Simulation summary

DFT-r2SCAN predicts that AlGaPt$_2$Ta$_2$ (#6) has a mean atomic volume of 18.2 A^3/atom. DFT-r2SCAN predicts that D023 titanium trialuminide has a ρλ product along the least favorable axis of 29.1 ×10⁻¹⁶ Ω m². DFT-r2SCAN predicts that V5FeIr4 (P4/mmm) has a magnetization M of 0.01 μ_B/atom. DFT-r2SCAN gives Ga$_4$Pd$_2$Y$_5$ (#55) an Y 4d projected DOS at the Fermi level (states/eV per Y atom) of 0.72, a Pd 4d projected DOS at the Fermi level (states/eV per Pd atom) of 0.11, a Ga 4s projected DOS at the Fermi level (states/eV per Ga atom) of 0.026 and a Ga 4p projected DOS at the Fermi level (states/eV per Ga atom) of 0.41. DFT-r2SCAN predicts that antimony-121 Mössbauer spectra of SnSb$_4$O$_{12}$ (#139) has a Sb IS vs. InSb of 8.57 mm/s, a Sb quadrupole coupling constant of 5.59 mm/s, a Sb-site V$_{zz}$ of -12.8 ×10²¹ V/m² and an asymmetry parameter of the electric field gradient at Sb of 0.57. DFT-HSE06 predicts that C13H15NO4Zn (P-1) has a theoretical minimum vertical gap between the valence and conduction bands of 3.12 eV and a theoretical band gap in the presence of spin-orbit coupling of 3.12 eV. r2SCAN+rVV10 shifted to the HSE06 gap predicts that C15H19NO4S (P21) has a direct absorption onset at α = 1 μm⁻¹ of 5.10 eV, a theoretical E$_{onset}$ − E$_g$ of 0.06 eV, a direct absorption onset at α = 10 μm⁻¹ of 5.41 eV, an optical absorption coefficient for vertical transitions at a wavelength of 589 nm of 0.00 per μm and an ideal solar conversion efficiency of a 0.5 micron thick PV cell without phonon-assisted absorption of 0.0 %. DFT-r2SCAN predicts that MnSc$_6$Sb$_2$ (#189) has a Fermi-level density of states g(E$_F$) in the presence of SOC of 0.46 per eV per atom. DFT-r2SCAN gives FeTa$_3$ (#223) a mean atomic volume of 16.5 A^3/atom. DFT-r2SCAN gives PtCo$_4$Hf$_5$ (#123) a DOS at the Fermi level of 0.55 per eV per atom. DFT-r2SCAN predicts that Au$_5$V (#65) has a per-atom electron population of the occupied V(3d) states of 3.8, a centroid of the occupied V 3d PDOS (E$_F$ = 0) of -1.48 eV, a per-atom electron population of the occupied Au(5d) states of 9.7 and a centroid of the occupied Au 5d PDOS (E$_F$ = 0) of -4.56 eV. DFT-r2SCAN gives PtNi$_2$Se$_4$ (#2) an elastic constant C$_{11}$ of 155 GPa, an elastic constant C$_{12}$ of 69.2 GPa, an elastic constant C$_{13}$ of 72.0 GPa, an elastic constant C$_{22}$ of 147 GPa, an elastic constant C$_{23}$ of 61.7 GPa and an elastic constant C$_{33}$ of 111 GPa.